Calculated properties

## VSnS4 in P2/m, under biaxial strain of +1.5% in the (100) plane
LDA results
net magnetization: 0.1 μB/atom

## CuFeSe2 in P-42m, under biaxial strain of +3% in the (001) plane
PBEsol results
net magnetization: 0.0 μB/atom

## BaCaRu2O6 in Imm2
PBE results
net magnetization: 0.4 μB/atom

## α-CoI2 in P-3m1
PBEsol results
remark: not the ground state
net magnetization: 0.9 μB/atom